Simulation summary

crystal & symmetry & theory & result \\
\hline
YGa2Sn2 & Cmcm & DFT (r2SCAN) & resistivity times mean free path along worst axis 21.1 ×10⁻¹⁶ Ω m² \\
Cr-Ni-Rh compound CrNiRh2 & I4/mmm, tetragonal & DFT (r2SCAN) & resistivity times mean free path along worst axis 8.99 ×10⁻¹⁶ Ω m² \\
Ga4Al5 & Cmmm & DFT (r2SCAN) & resistivity times mean free path along worst axis 8.33 ×10⁻¹⁶ Ω m² \\
lanthanum yttrium antimonide LaYSb & I4/mmm, tetragonal & r²SCAN+rVV10 & resistivity times mean free path along worst axis 60.0 ×10⁻¹⁶ Ω m²; spin polarisation of current 39 % \\